Formula & Space group & System & Theory & Remark & Result \\
\hline
Rb$_3$CrTe$_4$ & I$\bar{4}$3m & -0.5% biaxial strain in the (001) plane & SOGGA & - & density of states within about 0.2 eV of the Fermi level 0.511 states/eV per atom; spin polarisation near the Fermi level 99.82 %; largest spin moment on one atom 1.409 μB; energy relative to the unstrained cell 0.186 meV/atom; mean in-plane stress, positive in tension -0.148 GPa \\
AuFeClBr$_3$ & P1 & - & revM11 & - & theoretical band gap 7.06 eV \\
LaSb$_2$ & P4/nmm & - & HSE06 & - & density of states within about 0.4 eV of the Fermi level 0.587 states/eV per atom \\
HfTaAl & P63/mmc & on the lattice of HfZrAl & r2SCAN & - & elastic constant C44 52.01 GPa; Poisson's ratio (Hill average) 0.251; longitudinal speed of sound in a polycrystal 4.116 km/s; transverse speed of sound in a polycrystal 2.372 km/s; elastic Debye temperature 288.1 K \\
IrCoSi & P4/nmm & - & SevenNet-l3i5 (machine-learned potential) & - & formation energy -0.51 eV per atom \\
Ta$_8$Ru$_3$Mg & P4/mmm & - & PBEsol & - & bulk modulus 192 GPa \\
InAl$_4$As$_4$Sb & I$\bar{4}$m2 & - & PBEsol & - & volume 25.1 Å³ per atom \\
Mg$_3$WO$_6$ & R3 & - & PBEsol & - & bulk modulus 154 GPa \\
W$_6$PtRh & P4/mmm & - & PBEsol & - & volume 15.3 Å³ per atom \\
AgCl & R3m & - & r2SCAN & - & hole mass (harmonic mean over directions) 0.922 m_e \\
CaCdMn$_8$As$_4$ & P2/m & - & PBEsol & doubtful & formation energy -0.17 eV per atom \\
Li3LuBi2 & P-3m1 & - & SevenNet-0 (machine-learned potential) & - & volume 22.4 Å³ per atom \\